{"compound": "ZrO2:Mg,Mo (6.25 and 6.25 cat%, respectively) in the monoclinic P21/c phase", "system": "stress-free, one quasi-random Zr28Mg2Mo2O64 cell", "method": "PBEsol", "remark": "not checked against measurements", "shortest edge of the pseudocubic cell [Å]": 5.107, "middle edge of the pseudocubic cell [Å]": 5.187, "longest edge of the pseudocubic cell [Å]": 5.278}
{"compound": "antipolar orthorhombic (Pbca) Hf0.5Zr0.5O2 with Sn on 6.25% of the cation sites", "system": "clamped to the polar phase's (111) plane at +2% biaxial strain, in its own lowest orientation, one quasi-random Hf15Zr15Sn2O64 cell", "method": "LDA", "remark": "not checked against measurements", "shortest edge of the pseudocubic cell [Å]": 5.022, "middle edge of the pseudocubic cell [Å]": 5.054, "longest edge of the pseudocubic cell [Å]": 5.237}